With r2SCAN meta-GGA, we obtain for SrGa4 (I4/mmm) a solar absorptance of a flat surface of 38 %, a −ε1/ε2 at 633 nm of 0.00, a spectral reflectance at 633 nm of 57 % and a daylight transmittance at a film thickness of 10 nm of 16 %.
Calculations on Pd₆Si₂P (#189) with r2SCAN meta-GGA yield a solar absorptance of a flat surface of 44 %, a −ε1/ε2 at 532 nm of 0.25, a spectral reflectance at 532 nm of 59 %, a daylight transmittance at a film thickness of 10 nm of 19 % and a 532 nm reflectivity contrast between light polarizations of 3 points.
Calculations on SnPdMg (#62) with r2SCAN meta-GGA yield a solar absorptance of a flat surface of 34 %, a −ε1/ε2 at 633 nm of 1.29, a spectral reflectance at 633 nm of 72 %, a daylight transmittance at a film thickness of 10 nm of 53 %, a 633 nm reflectivity contrast between light polarizations of 7 points and a principal plasma energy ratio ħω_p,mid/ħω_p,max of 0.94.
Calculations on InY₂Te₆ (#139) with r2SCAN meta-GGA yield a solar absorptance of a flat surface of 44 %, a −ε1/ε2 at 633 nm of 0.00, a spectral reflectance at 633 nm of 52 % and a daylight transmittance at a film thickness of 10 nm of 64 %.